DFT results

1. Pb3(AsO4)2 (C2): HSE06 computed band gap 4.76 eV
2. CuBr (P63/mmc): HSE06 computed band gap 2.09 eV; vs experiment: CuBr (zincblende, F-43m): band gap = 2.99 eV
3. CsAlSe2 (C2/c): r²SCAN computed band gap 3.41 eV
4. PoO2 (Fm-3m): HSE06 computed band gap 2.58 eV